Computed values

Calculations on gaseous CHF2CF2CHF2 (name: 1,1,2,2,3,3-hexafluoropropane) with ωB97M-V//ωB97X-D3(BJ) (remark: the ion is at best metastable) yield a F 2p share of the extra electron's orbital in the fragmented anion of 55 %, a C 2p share of the extra electron's orbital in the fragmented anion of 41 %, a share of the extra electron's orbital in the fragmented anion that lies outside the free atoms' occupied shells of 4 % and a root-mean-square radius of the extra electron's orbital in the fragmented anion of 1.8 Å. Calculations on tricarbonyl(trimethylenemethane)ruthenium adsorbed on a full inhibitor layer of 1,2,4-triazole (bound by triazole + NH2* → C2H2N3* + NH3; 3.4 per nm²), less one molecule per cell, on amorphous Si3N4 surface with 4.3 NH2 nm⁻² and 4.3 NH nm⁻² (A = 1.16 nm² per cell) with transition-state theory on ωB97M-V//r2SCAN+rVV10 (remark: not checked against measurements; one patch of a glass that a learned potential made; the slab has a lower form; with estimated vibrations) yield a Arrhenius activation energy of molecular desorption (250 °C) of 0.75 eV, a log10 of the rate constant of molecular desorption in s⁻¹ (150 °C) of 8.6, a log10 of the rate constant of molecular desorption in s⁻¹ (250 °C) of 10.4 and a log10 of the rate constant of molecular desorption in s⁻¹ (350 °C) of 11.5. Calculations on Ta at the [1-10]-tilt Σ3 (111) symmetric grain boundary in bcc Mo (sitting substitutionally on Mo positions, solute excess counted as 1.45 solute atoms per nm²) with r2SCAN + Landauer transport (remark: this method missed its lab check on pure metals' clean boundaries; the solute hardly binds there; the solute's site lies off the boundary plane; may not be converged) yield a specific resistance added to the clean boundary's of 0.002 fΩ m², a specific resistance of 0.789 fΩ m², a mean electron reflection probability of 48.8 % and a Landauer conductance per area of 0.6190 ×10¹⁵ S/m². With transition-state theory on ωB97M-V//r2SCAN+rVV10, we obtain for (cyclopentadienyl)tris(dimethylamido)hafnium adsorbed on a full inhibitor layer of butyltrihydroxysilane (bound by Si(nBu)(OH)3 + OH* → SiC4H11O3* + H2O; 4.2 per nm²) on amorphous HfO2 with 6.7 OH per 100 Å² of surface (A = 1.19 nm² per cell) (remark: not checked against measurements; one patch of a glass that a learned potential made; the reference layer relaxed to a lower form; with estimated vibrations) a Arrhenius activation energy of molecular desorption (250 °C) of 0.85 eV, a log10 of the rate constant of molecular desorption in s⁻¹ (150 °C) of 8.9, a log10 of the rate constant of molecular desorption in s⁻¹ (250 °C) of 10.9 and a log10 of the rate constant of molecular desorption in s⁻¹ (350 °C) of 12.2. With LAK on r2SCAN geometries, we obtain for an O atom (of a hydroxyl; neighbours Ga at 2.00 Å (which has 6 O), In at 2.18 Å (6 O), In at 2.51 Å (6 O); H at 0.993 Å; 0.99 Å from the defect) at interstitial H (charge +1; as a hydroxyl; nearest metals Ga at 2.4 Å, In at 2.6 Å, In at 2.6 Å, In at 2.9 Å and Ga at 3.2 Å) in a-InGaZnO (In:Ga:Zn = 4:1:1) (remark: such values missed their lab check; a learned potential made the glass) a quadrupole coupling C_Q of ¹⁷O of -4.94 MHz and a field-gradient asymmetry η of 0.01. Calculations on a Ga atom (bonded to 4 O; 3.03 Å from the defect) at interstitial H (charge -1; as a hydroxyl; nearest metals Zn at 2.6 Å, In at 2.7 Å, In at 2.7 Å, Ga at 3.0 Å and Ga at 3.3 Å) in InGaZnO4 (amorphous, low density, 5.24 g/cm³) with DFT-r2SCAN (remark: not checked against measurements; a learned potential made the glass; metals trap two of the electrons, and in HSE06 such forms are almost never as stable as charge +1; includes a lasting rearrangement of the glass; without the cell's charged background, about 0.2 eV higher per unit of positive charge; with the core hole its sign may differ) yield an initial-state Ga 1s binding-energy shift (relative to its element's mean in the defect-free film) of 0.22 eV and an initial-state Ga 1s binding-energy shift (relative to the same atom without the defect) of 0.17 eV. With CCSD(T)//ωB97X-D3(BJ), we obtain for gaseous SiCpCl2 (name: dichloro(cyclopentadienyl)silicon) (remark: not checked against measurements) a vertical ionization energy of 8.41 eV, an adiabatic ionization energy of 6.50 eV, a vertical electron affinity of 1.61 eV, an adiabatic electron affinity of 2.64 eV and an anion vertical detachment energy of 3.48 eV. Calculations on a Si dangling bond (backed by two Si and one Ge) near the interface of nitrided SiO2 on Si0.75Ge0.25(110) strained to Si (1.0 Å into the Si0.75Ge0.25 from interface 2) with DFT-HSE06 (remark: one site in one model; one charge is only metastable; this method failed its lab check on Si and SiC) yield a vertical level above valence band of Si0.75Ge0.25 (charge +1 to 0) of 0.15 eV, a relaxation energy after the vertical transition (charge +1 to 0) of 0.28 eV and a mass-weighted displacement ΔQ between the charge states (+1/0) of 2.6 amu^½ Å.